DFT results

We ran ωB97M-V without VV10//ωB97X-D3(BJ) on gaseous BH3 (name: borane) and found that its dipole moment μ is 0.00 D.

When gaseous [BMe2(NEtMe)]2 is calculated with PBE0-D3(BJ), the molecular dipole moment is 0.64 D, the E_HOMO is -7.13 eV, the calculated ΔE_HOMO-LUMO is 6.89 eV, the zero-point vibrational correction is 1016.0 kJ mol⁻¹, the standard molar entropy at 298 K is 530 J/(mol K) and the ω of the strongest IR band (harmonic) is 1037 cm^-1.

When gaseous GeMe(NH2)2 (name: diamido(methyl)germanium) is calculated with ωB97M-V without VV10//ωB97X-D3(BJ), the dipole moment μ is 1.22 D.

We ran PBE0-D3(BJ) on gaseous MgBr and found that its molecular dipole moment is 3.36 D, its E_HOMO is -5.75 eV, its calculated ΔE_HOMO-LUMO is 2.86 eV, its zero-point vibrational correction is 2.2 kJ mol⁻¹, its standard molar entropy at 298 K is 245 J/(mol K) and its ω of the strongest IR band (harmonic) is 363 cm^-1.

When the yttrium–lead neutral-atom pair in isolation (lowest electronic state found, positive if the Pb end is positive) is calculated with scalar-relativistic r2SCAN, the μ at 0.8 Å separation is -5.24 D, the μ at 0.9 Å separation is -5.35 D, the μ at 1 Å separation is -5.83 D, the μ at 1.1 Å separation is -6.39 D, the μ at 1.2 Å separation is -6.82 D and the μ at 1.3 Å separation is -6.99 D.

We ran PBE0-D3(BJ) on gaseous AlMe2(NHtBu) and found that its molecular dipole moment is 0.57 D, its E_HOMO is -6.59 eV, its calculated ΔE_HOMO-LUMO is 6.17 eV, its zero-point vibrational correction is 550.5 kJ mol⁻¹, its standard molar entropy at 298 K is 454 J/(mol K) and its ω of the strongest IR band (harmonic) is 1274 cm^-1.

When gaseous [Ge(NH2)2]2 is calculated with PBE0-D3(BJ), the molecular dipole moment is 0.28 D, the E_HOMO is -5.65 eV, the calculated ΔE_HOMO-LUMO is 5.12 eV, the zero-point vibrational correction is 279.2 kJ mol⁻¹, the standard molar entropy at 298 K is 404 J/(mol K) and the ω of the strongest IR band (harmonic) is 902 cm^-1.

We ran PBE0-D3(BJ) on gaseous YHCl2 and found that its molecular dipole moment is 0.34 D, its E_HOMO is -7.75 eV, its calculated ΔE_HOMO-LUMO is 5.14 eV, its zero-point vibrational correction is 16.8 kJ mol⁻¹, its standard molar entropy at 298 K is 322 J/(mol K) and its ω of the strongest IR band (harmonic) is 1506 cm^-1.

We ran scalar-relativistic r2SCAN on the neon–potassium neutral-atom pair in isolation (lowest electronic state found, positive if the K end is positive) and found that its μ at 1.5 Å separation is -0.50 D, its μ at 1.6 Å separation is -0.73 D, its μ at 1.8 Å separation is -1.11 D, its μ at 2 Å separation is -1.37 D, its μ at 2.2 Å separation is -1.49 D and its μ at 2.4 Å separation is -1.50 D.

We ran ωB97X-D3(BJ) on gaseous Si(CH3)2(N(CH3)2)(OB(OSiH3)2) and found that its μ is 1.04 D.

When gaseous SiH2(NiPr2) (name: (diisopropylamido)dihydridosilicon) is calculated with ωB97M-V without VV10//ωB97X-D3(BJ), the dipole moment μ is 1.88 D.

We ran ωB97M-V without VV10//ωB97X-D3(BJ) on gaseous LuBr3 (name: lutetium tribromide) and found that its dipole moment μ is 0.00 D.

When gaseous InCl2(NEtMe) is calculated with PBE0-D3(BJ), the molecular dipole moment is 3.49 D, the E_HOMO is -6.68 eV, the calculated ΔE_HOMO-LUMO is 4.73 eV, the zero-point vibrational correction is 294.2 kJ mol⁻¹, the standard molar entropy at 298 K is 438 J/(mol K) and the ω of the strongest IR band (harmonic) is 2985 cm^-1.

When gaseous C8H18Cl4Si2 (SMILES CC(C)(C)[Si](Cl)(Cl)[Si](Cl)(Cl)C(C)(C)C) (from the crystal with space group P-1, 1 formula unit per primitive cell) is calculated with rev-vdW-DF2, the μ is 0.00 D, the mean Si-Cl bond length is 2.081 Å, the mean Si-C bond length is 1.903 Å and the mean Si-Si bond length is 2.369 Å.

We ran ωB97M-V without VV10//ωB97X-D3(BJ) on gaseous Sn(NEtMe) (name: (ethylmethylamido)tin) and found that its dipole moment μ is 0.84 D.

We ran scalar-relativistic r2SCAN on the gallium–thallium neutral-atom pair in isolation (lowest electronic state found, positive if the Tl end is positive) and found that its μ at 0.35 Å separation is -0.96 D, its μ at 0.4 Å separation is -2.83 D, its μ at 0.45 Å separation is -4.52 D, its μ at 0.5 Å separation is -4.58 D, its μ at 0.6 Å separation is -3.31 D and its μ at 0.7 Å separation is -2.51 D.

We ran PBE0-D3(BJ) on gaseous WO2Cl2 and found that its molecular dipole moment is 1.99 D, its E_HOMO is -9.70 eV, its calculated ΔE_HOMO-LUMO is 6.40 eV, its zero-point vibrational correction is 24.3 kJ mol⁻¹, its standard molar entropy at 298 K is 344 J/(mol K) and its ω of the strongest IR band (harmonic) is 1026 cm^-1.

When gaseous TiCl4(SMe2) is calculated with PBE0-D3(BJ), the molecular dipole moment is 5.14 D, the E_HOMO is -7.84 eV, the calculated ΔE_HOMO-LUMO is 4.52 eV, the zero-point vibrational correction is 219.4 kJ mol⁻¹, the standard molar entropy at 298 K is 480 J/(mol K) and the ω of the strongest IR band (harmonic) is 470 cm^-1.

When gaseous RuOCl4 (name: tetrachlorooxoruthenium) is calculated with ωB97M-V without VV10//ωB97X-D3(BJ), the dipole moment μ is 1.05 D.

When gaseous NiCl2(OMe2) is calculated with PBE0-D3(BJ), the molecular dipole moment is 5.31 D, the E_HOMO is -7.93 eV, the calculated ΔE_HOMO-LUMO is 4.39 eV, the zero-point vibrational correction is 221.7 kJ mol⁻¹, the standard molar entropy at 298 K is 424 J/(mol K) and the ω of the strongest IR band (harmonic) is 457 cm^-1.

When gaseous SiCl3(StBu) is calculated with PBE0-D3(BJ), the molecular dipole moment is 3.01 D, the E_HOMO is -7.52 eV, the calculated ΔE_HOMO-LUMO is 6.83 eV, the zero-point vibrational correction is 341.3 kJ mol⁻¹, the standard molar entropy at 298 K is 466 J/(mol K) and the ω of the strongest IR band (harmonic) is 595 cm^-1.

We ran ωB97M-V without VV10//ωB97X-D3(BJ) on gaseous SiCl2I (name: dichloroiodosilyl radical) and found that its dipole moment μ is 0.60 D.

We ran ωB97X-D3(BJ) on gaseous Ir(cod)I (cod: 1,5-cyclooctadiene) and found that its μ is 5.00 D.

We ran rev-vdW-DF2 on gaseous Pt(C8H5F3NO)2 (C8H5F3NO has SMILES [O-]C(=Cc1ccccn1)C(F)(F)F) (from the crystal with space group P-1, 2 formula units per primitive cell) and found that its μ is 0.70 D, its mean Pt-O bond length is 1.996 Å and its mean Pt-N bond length is 2.045 Å.

When gaseous SeCl(NEtMe) is calculated with PBE0-D3(BJ), the molecular dipole moment is 2.90 D, the E_HOMO is -6.53 eV, the calculated ΔE_HOMO-LUMO is 4.81 eV, the zero-point vibrational correction is 294.7 kJ mol⁻¹, the standard molar entropy at 298 K is 388 J/(mol K) and the ω of the strongest IR band (harmonic) is 3016 cm^-1.

When gaseous Al(iBu)3 is calculated with PBE0-D3(BJ), the molecular dipole moment is 0.19 D, the E_HOMO is -6.90 eV, the calculated ΔE_HOMO-LUMO is 6.52 eV, the zero-point vibrational correction is 953.1 kJ mol⁻¹, the standard molar entropy at 298 K is 572 J/(mol K) and the ω of the strongest IR band (harmonic) is 3111 cm^-1.

When the lanthanum–tungsten neutral-atom pair in isolation (lowest electronic state found, positive if the W end is positive) is calculated with scalar-relativistic r2SCAN, the μ at 1.5 Å separation is -1.44 D, the μ at 1.6 Å separation is -1.55 D, the μ at 1.8 Å separation is -4.89 D, the μ at 2 Å separation is -5.41 D and the μ at 2.2 Å separation is -5.36 D.

When gaseous BMe2(OH2) (name: aquadimethylboron) is calculated with ωB97M-V without VV10//ωB97X-D3(BJ), the dipole moment μ is 3.22 D.

We ran scalar-relativistic r2SCAN on the calcium–vanadium neutral-atom pair in isolation (lowest electronic state found, positive if the V end is positive) and found that its μ at 0.5 Å separation is -1.26 D, its μ at 0.6 Å separation is 0.27 D, its μ at 0.7 Å separation is 1.68 D, its μ at 0.8 Å separation is 1.00 D, its μ at 0.9 Å separation is 0.84 D and its μ at 1 Å separation is 0.64 D.

When gaseous Ta((CH3)3CNH)(N(CH3)2)3I is calculated with ωB97X-D3(BJ), the μ is 5.44 D.

When an isolated pair of neutral Mg and Hf atoms (lowest electronic state found, positive if the Hf end is positive) is calculated with scalar-relativistic r2SCAN, the μ at 0.25 Å separation is 0.59 D, the μ at 0.3 Å separation is 0.42 D, the μ at 0.35 Å separation is -0.12 D, the μ at 0.4 Å separation is -0.54 D, the μ at 0.45 Å separation is -1.13 D and the μ at 0.5 Å separation is -2.07 D.

When gaseous GeH3(CF3) is calculated with PBE0-D3(BJ), the molecular dipole moment is 2.22 D, the E_HOMO is -9.38 eV, the calculated ΔE_HOMO-LUMO is 9.04 eV, the zero-point vibrational correction is 97.6 kJ mol⁻¹, the standard molar entropy at 298 K is 325 J/(mol K) and the ω of the strongest IR band (harmonic) is 1137 cm^-1.